Computed values

HSE06 on r2SCAN+rVV10 geometries predicts that a free-standing (101) film of 8 cation layers cut from polar orthorhombic (Pca21) ZrO2 (polar axis c, with 1 × (Cl⁻ added on the positive face and H⁺ added on the negative face) per 37 Å² cell) (remark: not checked against measurements; sensitive to the arrangement of H) has a vacuum level at the polarization's positive face minus that at its negative face of 1.24 eV and a change in ionisation energy from the bare film (from the bulk band edge, mean of both faces) of -0.09 eV.